HSE06 gives As incorporated on the N sublattice complexed with Ca incorporated on the Ga sublattice in alpha-GaN (charge 0, spin 1/2, about C3v symmetry, nucleus: Ca with 4 N at 2.19 to 2.50 Å and 1 As at 2.63 Å, part of the defect, 2.63 Å from the atom with the most spin) (remark: the isotropic part lacks core polarization) a ⁴³Ca principal hyperfine constant A<sub>1</sub> (smallest in magnitude) of -16.4 MHz, a Ca-43 hyperfine principal value with the intermediate modulus of -16.4 MHz and a largest-magnitude principal value of the ⁴³Ca hyperfine tensor of -33.8 MHz.
rev-vdW-DF2 gives the Mg_4 cluster on α-cristobalite SiO<sub>2</sub>(101) (2.4 OSiMe3/nm², 2.4 OH/nm²) (lowest-lying isomer found, unreacted with the support) (remark: the same calculation in r2SCAN+rVV10 missed its lab check; includes a change of depth between the clusters) a fragmentation energy into adsorbed clusters of 2 and 2 atoms of 0.65 eV.
HISS gives F_O in a-Ga<sub>2</sub>O<sub>3</sub> (in place of an O atom that had three Ga nearest neighbors at 1.82, 1.91 and 1.95 Å) (remark: a learned potential made the glass; not checked against measurements; one site in one model) a Fermi level, counted upwards from the conduction band minimum, at which the ion takes two electrons and parts into a neutral O vacancy and a distant ion (charge +1) of -0.20 eV.
r2SCAN molecular dynamics predicts that the recoil ejection of Al from the surface of fluorinated α-Al<sub>2</sub>O<sub>3</sub> (0001) surface bearing 15.3 bridging F atoms/nm² (1.37 nm² slab at 0 K, Al launched along the outward normal from 2.89 Å below the top atom, 6 bonds to substrate O) (remark: not checked against measurements; it probably has to squeeze past another atom; from the kinematics of one elastic head-on hit from behind, so not a sputtering threshold) has a minimum He ion energy needed to transfer the threshold recoil energy of 36.7 eV, a minimum Ne ion energy needed to transfer the threshold recoil energy of 16.9 eV, a minimum Ar ion energy needed to transfer the threshold recoil energy of 17.2 eV, a minimum Kr ion energy needed to transfer the threshold recoil energy of 22.4 eV, a minimum Xe ion energy needed to transfer the threshold recoil energy of 29.2 eV and a threshold electron energy for knock-on ejection of 174 keV.
PBEsol predicts that the band of the antisymmetric C-H stretch of CH3 bonded to N (the highest in wavenumber of 3 such; 9 modes per cell) at the reacting site after the step Hf(NMe2)4 → Hf(NMe2)3* + NMe2* on Ru(0001), with a quarter layer of O in hcp hollows (2×2) (cell area 1.0 nm²) (remark: the product may have lower forms) has a mean bond distance of the stretching bonds of 1.105 angstrom.
r2SCAN predicts that InP (F-43m) with Ca replacing 3.12% of the In atoms (6.1×10²⁰ cm⁻³) (regular array of uncharged dopant atoms, r2SCAN+rVV10-optimized cell of the undoped host, spin-orbit effects omitted) (remark: not checked against measurements) has a band velocity at the Fermi surface normalized to the undoped band's (corrected for the dopant array's band folding) of 0.83, a spectral weight of the unfolded band at the Fermi surface of 86 %, a contribution of calcium orbitals to the band on the Fermi surface (FS) of 2.3 % and a Fermi-surface band character from the original atom on the dopant site, before substitution of 0.8 %.
rev-vdW-DF2 predicts that CH<sub>3</sub> on the Al-terminated (110) surface of Al<sub>3</sub>Ta precovered with 5.7 I/nm² (surface cell area 1.4 nm²) (remark: this method missed its lab check on clean surfaces; the layer rearranges into a higher form than its reference, and a lower one may exist) has an adsorption energy (negative values indicate binding) of -1.65 eV and a weakening of adsorption relative to the clean surface (positive if weaker) of 0.48 eV.
TASK on r2SCAN geometries predicts that Si3Ge (P-4m2) with Ga on 0.694% of the Si sites (2.5×10²⁰ cm⁻³) (ordered alloy, periodic array of neutral dopants, site beside 2 Si and 2 Ge, at the undoped r2SCAN lattice, site symmetry mm2, no spin-orbit coupling) (remark: the same calculation in HSE06 missed its lab check; another form is close in energy, and other methods may prefer it) has an optical mass for E ∥ c in the rigid-band model of the undoped crystal at matched hole density of 0.284 m₀ and an optical (conductivity) effective mass of holes normal to the c axis (undoped host, RBA, same carrier density) of 0.287 m₀.
r2SCAN gives an O atom (bonded to 3 Ga; to 1 In and 2 Ga without the defect; 3.42 Å from the defect) at interstitial H (charge +1; as a hydroxyl; nearest metals Ga at 2.4 Å, In at 2.6 Å, Ga at 2.8 Å, Ga at 2.9 Å and In at 3.0 Å) in amorphous In-Ga-O with In:Ga = 2:1 (remark: such values missed their lab check; a learned potential made the glass) a C_Q(¹⁷O) of 4.40 MHz and an asymmetry parameter of the nuclear quadrupole interaction of 0.43.
r2SCAN+rVV10//rev-vdW-DF2 predicts that the reaction Al(CH3)3* → Al(CH3)2* + CH3* on Mo(110) precovered with 2.9 (CH3)3CN per nm² (1.75 nm² cell) (remark: the same calculation in rev-vdW-DF2 missed its lab check on clean surfaces' barriers; an adsorbed state may be short-lived) has an energy barrier for the surface reaction from the adsorbed initial state of 0.20 eV.
optB88-vdW on rev-vdW-DF2 geometries predicts that an ordered monolayer of the phosphonic acid C11H25O3P (R-PO(OH)2 → RPO3H* + ½ H2, R = undecyl) on pristine Au(111) (packing density 4.58 molecules/nm², 1 per supercell) (remark: this kind of calculation missed its lab check; such changes were mostly too negative; noisy by about 0.05 eV; without the herringbone reconstruction) has a coating-induced work function change of -1.08 eV.
r2SCAN with HSE06 band edges gives Ir incorporated on the Sn sublattice in inverse spinel Zn<sub>2</sub>SnO<sub>4</sub> (P4<sub>1</sub>22, no. 91) a 0–0 transition energy for hole capture starting from charge state 0 of 1.74 eV, a Franck–Condon shift for hole capture at charge 0 of 0.63 eV, a mean phonon energy ħω for hole capture at q = 0 of 64 meV, a lower-bound Huang-Rhys factor for capture of a hole by the defect with charge 0 of 9.9, a crossing-point barrier for nonradiative multiphonon hole capture by the center in charge state 0 of 0.49 eV and a full width at half maximum of the emission band at 300 K for hole capture at charge 0 of 0.51 eV.
RPBE//rev-vdW-DF2 gives bond scission in MoCl<sub>3</sub>* yielding MoCl<sub>2</sub>* + Cl* on Si-terminated Mo<sub>3</sub>Si(110) after adsorption of an additional 17.7 Si atoms nm⁻² (surface cell area 1.35 nm²) (remark: the surface itself rearranges; the search may have missed a lower arrangement of the layer; the clean surface's value is doubtful) a TS energy shift, covered minus clean surface, gas-referenced of 0.06 eV.
r2SCAN ΔSCF on r2SCAN+rVV10 geometries predicts that an O atom (in CO; bonded to C; one of 2 alike) of the adsorbed product of the step Co(C5H5)(CO)* → Co(C5H5)* + CO* (earlier: CoCp(CO)2 dissociates at its bond to CO) on pristine Pt(111) (areal coverage of 0.94 per square nanometer) (remark: its lab check passed, but had no case like this; the program warned about the relaxation's electronic state; the product may have lower forms) has an O 1s binding energy (referenced to the Fermi level, calibrated to one measured line) of 530.38 eV.
r2SCAN predicts that the pair formed by an off-center F_Rh substitutional defect and an interstitial C atom in Rh (Fm-3m, no. 225) (supercell with 108 lattice sites) has a C–F separation in the most stable configuration found of 2.52 angstrom.
LAK on r2SCAN geometries gives an O atom (bonded to 3 Ga; 3.05 Å from the defect) at an O vacancy holding two H (charge 0; as two H on metals; the missing O was bonded to 2 Ga and 1 Zn; nearest metals Ga at 2.0 Å, Zn at 2.0 Å, Ga at 2.3 Å, Ga at 3.2 Å and Ga at 3.2 Å) in amorphous Ga-Zn-O with Ga:Zn = 2:1 (remark: such values missed their lab check; a learned potential made the glass; the sign means little, as η is near 1) a C_Q(¹⁷O) of -4.39 MHz.